DFT results

1. zircon-type O4PY, C_{O}: HSE06 (remark: further charges may be stable) transition level above valence band (-1/-2) 5.23 eV, transition level below conduction band (-1/-2) 2.60 eV
2. Mg6ZrO8 (space group Fm-3m), Dy on Zr's site: r2SCAN with HSE06 band edges (remark: further charges may be stable; The perfect crystal gains by a distortion that a defect or a carrier set off in another calculation, so it is probably unstable at 0 K, and these numbers are for the undistorted form; 4f levels left out) transition level above valence band (0/-1) 1.78 eV, transition level below conduction band (0/-1) 4.43 eV